Calculated properties

- amorphous Ta2O5 with 4.7 OH per nm², carrying the product of O-H* + Ru(EtCp)2 → O-Ru(EtCp)* + EtCpH, reaction Ru(EtCp)* + H2 → RuH* + EtCpH, 1.27 nm² cell: optB88-vdW//r2SCAN+rVV10 (remark: not checked against measurements; a lower path may exist; one patch of a glass that a learned potential made; the adsorbed molecule has a nearly broken bond; the saddle covers only part of the step; the slab has a lower form) surface reaction barrier starting from the adsorbed state 1.27 eV